First-principles data

binary-encounter-Bethe (BEB) theory on Hartree-Fock orbitals with an ωB97M-V threshold run on gaseous BF(OH)2, name: fluorodihydroxyborane (remark: not checked against measurements) finished: σ_ion (total, electron impact, 15 eV) = 0.117 Å², σ_ion (total, electron impact, 20 eV) = 0.791 Å², σ_ion (total, electron impact, 30 eV) = 2.57 Å², σ_ion (total, electron impact, 50 eV) = 4.52 Å², σ_ion (total, electron impact, 70 eV) = 5.32 Å², σ_ion (total, electron impact, 100 eV) = 5.65 Å²
binary-encounter-Bethe (BEB) theory on Hartree-Fock orbitals with an ωB97M-V threshold run on gaseous CF3CH2CHF2, name: 1,1,1,3,3-pentafluoropropane (remark: not checked against measurements; its ionization threshold is unsure) finished: σ_ion (total, electron impact, 15 eV) = 0.101 Å², σ_ion (total, electron impact, 20 eV) = 0.806 Å², σ_ion (total, electron impact, 30 eV) = 3.65 Å², σ_ion (total, electron impact, 50 eV) = 7.26 Å², σ_ion (total, electron impact, 70 eV) = 8.88 Å², σ_ion (total, electron impact, 100 eV) = 9.69 Å²
binary-encounter-Bethe (BEB) theory on Hartree-Fock orbitals with an ωB97M-V threshold run on gaseous RuF4, name: ruthenium tetrafluoride (remark: not checked against measurements; Hartree-Fock's electronic state may differ from DFT's) finished: σ_ion (total, electron impact, 15 eV) = 0.162 Å², σ_ion (total, electron impact, 20 eV) = 0.821 Å², σ_ion (total, electron impact, 30 eV) = 3.08 Å², σ_ion (total, electron impact, 50 eV) = 5.71 Å², σ_ion (total, electron impact, 70 eV) = 6.89 Å², σ_ion (total, electron impact, 100 eV) = 7.55 Å²